compound, symmetry, case, theory, remark, result, lab value
V4CN3, P2/m, -, r2SCAN+SOC, -, volume 9 Å³/atom, -
TaMo2S2Se4, P3m1, -, r2SCAN+rVV10, -, lowest optical phonon at the zone centre (negative if imaginary) 19.76 cm⁻¹, -
Ta2NbIn, P4/mmm, -, HSE06 hybrid DFT, doubtful: it includes the strain energy of another functional's geometry, formation energy 0.0 eV/atom, -
TaCu, P4/mmm, -, WC, -, "resistivity times mean free path, ρλ (in the basal plane) 4.834 10⁻¹⁶ Ω m²; resistivity times mean free path, ρλ (along c) 14.25 10⁻¹⁶ Ω m²", -
MgPdO3, R-3, -, r2SCAN meta-GGA, -, mean electron effective mass 1.90 m_e, -
Zr3C2, P-3m1, -, HSE06 hybrid DFT, -, lowest optical phonon at the zone centre (negative if imaginary) 121.2 cm⁻¹, -
In3Al2N3P2, Cm, -, HSE06 hybrid DFT, -, mean electron effective mass 0.14 m_e, -
CuAl2-type Ta2Ni, -, -, rMS-RPBEl, -, density of states within about 0.2 eV of the Fermi level 0.953 states/eV per atom, -
Sc2ZrMg, Pmmm, -, GGA-PBEsol, -, "mean Fermi velocity 2.115 10⁵ m/s; shear modulus (Hill average) 27.69 GPa; Young's modulus (Hill average) 71.74 GPa; Drude plasma energy (mean over directions) 3.647 eV; resistivity times mean free path, ρλ (mean over directions) 10.22 10⁻¹⁶ Ω m²; Poisson's ratio (Hill average) 0.295", -
Sc2HfIr2, P-3m1, "+2.25% uniaxial strain along [11-20], other dimensions held", GGA-PBEsol, -, "density of states within about 0.2 eV of the Fermi level 0.603 states/eV per atom; energy relative to the unstrained cell 6.829 meV/atom; uniaxial stress, positive in tension 4.885 GPa", -
Ba2Zn2O2SeTe, P3m1, -, SevenNet-0 (machine-learned potential), without LO-TO splitting, highest zone-center phonon frequency 504 cm-1, -
ScInGa2N4, P3m1, at 3 GPa, HSE06 hybrid DFT, -, calculated band gap 2.3 eV, -
ordered Hg0.375Zn0.625S0.875Se0.125, P3m1, -, optB88-vdW, -, mean electron effective mass 0.09 m_e, -
ordered In0.75Al0.25P, R3m, +0.75% shear strain between [11-20] and [0001], GGA-PBEsol, -, energy relative to the unstrained cell 0.129 meV/atom; shear stress 0.229 GPa, -
ordered TlGaSe1.5Te0.5, R3m, -, r2SCAN+D3(BJ), -, lowest optical phonon at the zone centre (negative if imaginary) 16.73 cm⁻¹, -
CdZnHg2STe3, Amm2, -1.6% biaxial strain in the (001) plane, PET-OMat-S (machine-learned potential), -, volume 32 Å³/atom, -
AgCuC2, C2/m, -, r2SCAN meta-GGA, without LO-TO splitting, highest zone-center phonon frequency 514 cm-1, -
ordered Sn0.5Ge0.25Si0.25, Pmm2, -, mBEEF, -, formation energy 0.1 eV/atom, -
NiLi7, Fm-3m, -, GGA-PBEsol, -, density of states within about 0.2 eV of the Fermi level 0.436 states/eV per atom; shear modulus (Hill average) 8.94 GPa; Young's modulus (Hill average) 23.65 GPa; elastic constant C11 27.39 GPa; elastic constant C12 19.72 GPa; elastic constant C44 15.57 GPa, -
Pb3S2Te, P-3m1, -, PET-OMAD-S (machine-learned potential), without LO-TO splitting, highest zone-center phonon frequency 202 cm-1, -
Nb8NiRu3, C2/m, -, SG4, -, volume 16 Å³/atom, -
MnCN2, P-6m2, on the lattice of FeCN2, PBEsol+DMFT, -, largest lasting moment of a d shell in the paramagnet 4.592 μB; largest instantaneous moment of a d shell 4.637 μB, -
HfNbSe4, P2/m, -, r2SCAN meta-GGA, -, density of states within about 0.2 eV of the Fermi level 0.422 states/eV per atom, -
In2SnPb, I-4m2, -2% uniaxial strain along [010], DFT-LDA, doubtful, mean Fermi velocity 10.13 10⁵ m/s, -
V5Ni, P2/m, -, HSE06 hybrid DFT, -, formation energy 0.0 eV/atom, -
CoAlSi, F-43m, -, MACE-MPA-0 (machine-learned potential), -, bulk modulus 135 GPa, -
BeNa2I3Br, Cm, -, DFT-LDA, doubtful: it includes the strain energy of another functional's geometry, formation energy -1.3 eV/atom, -
Y4In2O9, Cm, -, r2SCAN meta-GGA, doubtful, hole mass (harmonic mean over directions) 2.155 m_e, -
Lu2PdAg, P4/mmm, -, MACE-MPA-0 (machine-learned potential), -, bulk modulus 79 GPa, -
CdSnS2, C2/m, +2.4% biaxial strain in the (001) plane, r2SCAN meta-GGA, without LO-TO splitting, highest zone-center phonon frequency 244 cm-1, -
Hf3S3Se2Te, P3m1, +1.5% biaxial strain in the (0001) plane, rVV10, -, volume 26 Å³/atom, -
B1 CaO, -, -, GGA-PBEsol, -, calculated smallest direct gap 3.899 eV, "smallest direct gap = 6.88 eV (NaCl structure, 2 K, at X)"